Simulation summary

* zinc-blende tungsten mononitride: r²SCAN+SOC density of states within about 0.2 eV of the Fermi level 0.934 states/eV per atom, energy relative to the WC type structure 323.6 meV/atom
* Mg4CdO5 [No. 87]: MACE-MPA-0 (machine-learned potential) elastic constant C44 105.1 GPa